At the DFT-HSE06 level, bixbyite gadolinium oxide shows an energy of formation of -3.56 eV per atom. When it is measured, the formation enthalpy is -1817.1 kJ/mol (298 K).

According to DFT-HSE06, AlWSe4 [C2/m, No. 12] has a calculated band gap of 0.00 eV.

At the DFT-r2SCAN level, ZnHf2C [P63/mmc, No. 194] shows a lattice constant a of 3.256 Å and a lattice constant c of 14.22 Å.

According to DFT-PBEsol, Au2Rh3IrLa4 [Cm, No. 8] has a density of states within about 0.4 eV of the Fermi level of 0.618 states/eV per atom, a shear modulus (Hill average) of 23.74 GPa, a Young's modulus (Hill average) of 65.59 GPa, a highest zone-centre vibration of the computed cell of 168.4 cm⁻¹, an energy of mixing from La2Rh2Au and La2Ir2Au in the Cmmm structure of 0.108 meV/atom and a Poisson's ratio (Hill average) of 0.381.

At the AM05 level, the (110) facet of CuRh5 [C2/m, No. 12] (13.6 Å slab) (remark: doubtful: it includes the strain energy of another functional's geometry) shows a surface energy of 2.88 J/m².

At the DFT-r2SCAN level, Cr on the Ga site (Cr_Ga) in rock-salt gallium nitride (site fraction 1/27) shows a substitution energy of -1.27 eV.

At the TASK level, Au5Pd5Mg2 [C2/m, No. 12] shows a density of states within about 0.4 eV of the Fermi level of 0.316 states/eV per atom.

At the r²SCAN+D3(BJ) level, the (110) facet of Zr3GeO [Cmcm, No. 63] (10.1 Å slab) shows a calculated band gap of 0.00 eV.